trigonal ordered In₀.₅Ga₀.₅Te (space group #156), +1.2% equibiaxial strain in (0001)
functional: HSE06+D3(BJ)
theoretical bandgap energy: 0.63 eV

monoclinic ordered ZnSe₀.₇₅Te₀.₂₅ (space group #8)
functional: PBEsol
B0: 60 GPa

tetragonal Nb₂Ag (space group #139)
functional: HSE06
remark: doubtful
avg. Fermi velocity vF: 6.080 10⁵ m/s

triclinic BaLaZnNbO₆ (space group #1)
functional: HSE06
lowest zone-center optical phonon frequency (negative if imaginary): 99.21 cm-1

cubic BaY₃Pd (space group #221)
functional: SCAN+rVV10
near-Fermi-level density of states (DOS, window half-width ≈ 0.2 eV): 1.324 states/eV per atom

orthorhombic Zr₃Co (space group #63), shear strain of +1.5% between the [010] and [001] directions
functional: PBEsol
lowest zone-center optical phonon frequency (negative if imaginary): 82.07 cm-1

Y2La2ON3 (space group Pm)
functional: SevenNet-l3i5 (machine-learned potential)
cell volume per atom: 16.3 Å^3/atom

rhombohedral YPdGa₂ (space group #166)
functional: MACE-MPA-0 (machine-learned potential)
remark: without LO-TO splitting
highest phonon wavenumber at q = 0 (without LO–TO splitting): 196 cm-1

Rh2O3(II)-type gallium sesquioxide, +2% equibiaxial strain in (100)
functional: HSE06
theoretical direct band gap: 4.093 eV
experiment: unstrained Ga2O3 (β, C2/m): smallest direct gap 4.9 eV (ARPES)

V2MoZn (space group P4/nmm)
functional: r2SCAN+D3(BJ)
formation energy per atom: -0.04 eV/atom

Hf4GeSi (space group I422)
functional: PET-MAD-S 1.6 (machine-learned potential)
cell volume per atom: 18.8 Å^3/atom

tetragonal Ti₄PtLi (space group #123), -0.8% equibiaxial strain in (110)
functional: PET-OMat-S (machine-learned potential)
cell volume per atom: 16.8 Å^3/atom

orthorhombic SrZn₂O₃ (space group #71)
functional: r2SCAN
remark: without LO-TO splitting
highest phonon wavenumber at q = 0 (without LO–TO splitting): 586 cm-1

NbMoSi2 (space group Imm2)
functional: PBEsol
resistivity ρ at 300 K: 40.9 μΩ-cm

LuAg2GaS4 (space group I-4)
functional: HSE06
cell volume per atom: 24.0 Å^3/atom

rhombohedral Sc₂Bi₃Sb₃S₁₂ (space group #146)
functional: r2SCAN
density ρ: 4.603 g cm⁻³
mean distance to the closest neighbouring atom: 2.531 Å
lattice constant a: 12.04 Å
lattice parameter c: 12.64 Å
average distance d_avg from Bi to the 6 nearest atoms: 2.870 Å
average distance d_avg from Sb to the 6 nearest atoms: 2.857 Å

cubic MnFeNiGa (space group #216)
functional: SCAN
theoretical bandgap energy: 0.00 eV

tetragonal Pd₃Ga₂ (space group #139)
functional: PBEsol
B0: 170 GPa

CsNaCdTe2 (space group I-4m2)
functional: BLYP
effective mass of electrons: 0.17 m₀

tetragonal ordered Mg₀.₈Zn₀.₂O (space group #139), +1.2% equibiaxial strain in (001)
functional: r2SCAN
directionally averaged lattice thermal conductivity κL at 300 K: 18.91 W/(m·K)
κL (⊥ c, 300 K): 20.50 W/(m·K)
κl,avg (300 K, no isotope scattering): 19.60 W/(m·K)

ZrNiGe2 (space group P4/nmm)
functional: PBEsol
resistivity ρ at 300 K: 25.7 μΩ-cm

As2OSe2 (space group C2/m)
functional: r2SCAN+D3(BJ)
remark: doubtful
effective mass of electrons: 0.64 m₀

CdPtSn2O6 (space group Cmmm)
functional: optB88-vdW
theoretical bandgap energy: 0.00 eV

Al3PAs2 (space group I-4m2), -0.8% biaxial strain in the (110) plane
functional: LDA
energy difference ΔE with respect to the unstrained lattice: 1.048 meV/atom
mean in-plane normal stress in the tension-positive convention: -0.967 GPa

orthorhombic NbRuNiCu (space group #47)
functional: TM
cell volume per atom: 13.1 Å^3/atom

cubic VPtGa (space group #216)
functional: SCAN
effective mass of electrons: 0.30 m₀

tetragonal GaB₂N₂P (space group #119), -1.2% equibiaxial strain in (001)
functional: PBEsol+D3
cell volume per atom: 9.4 Å^3/atom

monoclinic ordered Cd₀.₂₅Zn₀.₇₅WO₄ (space group #3), using the MgZn₃W₄O₁₆ cell parameters
functional: PBEsol
remark: without LO-TO splitting
highest phonon wavenumber at q = 0 (without LO–TO splitting): 900 cm-1

trigonal In₂GaAsSb₂ (space group #156)
functional: r2SCAN+SOC
cell volume per atom: 30.8 Å^3/atom

rhombohedral ZnSiAs₂ (zinc silicon diarsenide) (space group #160), under an applied pressure of 6 GPa
functional: HSE06
near-Fermi-level density of states (DOS, window half-width ≈ 0.2 eV): 0.042 states/eV per atom

trigonal Lu₂N (space group #164)
functional: WC
formation energy per atom: -1.16 eV/atom

half-Heusler NbIrGe (space group F-43m), -3% uniaxial strain along [111]
functional: PBEsol
theoretical direct band gap: 0.961 eV